DFT results

At the rev-vdW-DF2 level, Mo1 Re1 S3 Se1 (P3m1) (P = 6 GPa) shows a volume change of -9.564 %.
According to HSE06, the yttrium aluminum telluride Y3AlTe6 (R-3) (P = 4 GPa) has a volume change of -9.195 %.